Within PBE, orthorhombic BeB₂O₄ (space group Pmn2₁, #31) is found to have an average volume per atom of 7 Å^3/atom.

rhombohedral Sc₂MnAl₃ (space group R3̄m, #166) was studied in r²SCAN, where its average volume per atom equals 18 Å^3/atom.